Calculated properties

free-standing (001) slab of monoclinic (P21/c) Hf<sub>0.5</sub>Zr<sub>0.5</sub>O<sub>2</sub> with 4 cation layers, alternating planes of hafnium and zirconium, lateral lattice allowed to relax, areas as originally cut, pristine surfaces by r²SCAN+rVV10 (remark: not checked against measurements; the film left that phase as it relaxed, and what it became depends on the search; the k-mesh can miss a band edge) -> mean ionization potential (IP) of the top and bottom surfaces 8.43 eV, χ (mean of both faces) 3.51 eV, calculated bandgap (counting any surface states) 4.92 eV
free-standing (-111) slab of monoclinic (P21/c) HfO<sub>2</sub> with 2 cation layers, 4 H<sub>2</sub>O(ads) per side per cell, cell area 44 Å² by one-shot HSE06 on r²SCAN+rVV10 orbitals and geometries (remark: not checked against measurements; some molecules are loosely bound and turn easily; sensitive to the arrangement of H; the k-mesh can miss a band edge) -> mean ionization potential (IP) of the top and bottom surfaces 6.23 eV, χ (mean of both faces) 0.65 eV, calculated bandgap (counting any surface states) 5.58 eV
free-standing (001) slab of monoclinic (P21/c) ZrO<sub>2</sub> with 6 cation layers, +3% in-plane biaxial strain, unpassivated by one-shot HSE06 on r²SCAN+rVV10 orbitals and geometries (remark: this method missed its lab check; the k-mesh can miss a band edge) -> ionisation energy I from bulk E<sub>v</sub> (mean of top and bottom faces) 8.12 eV
isolated TiO<sub>2</sub>(001) slab of 10 cation layers cleaved from bulk anatase (I41/amd), bare surfaces by r²SCAN+rVV10 (remark: not checked against measurements; the k-mesh can miss a band edge) -> mean ionization potential (IP) of the top and bottom surfaces 6.79 eV, χ (mean of both faces) 4.66 eV, calculated bandgap (counting any surface states) 2.14 eV